Calculated properties

Formula  Space group  Functional  Result
AgNbSe2  P-6m2, hexagonal  r²SCAN+rVV10  formation energy -0.7 eV per atom
K2NaOsO6  Imm2, orthorhombic  r2SCAN  largest atomic moment 0.49 μB; magnetisation 0.00 T; lead of parallel spins over the best other order -2 meV per magnetic atom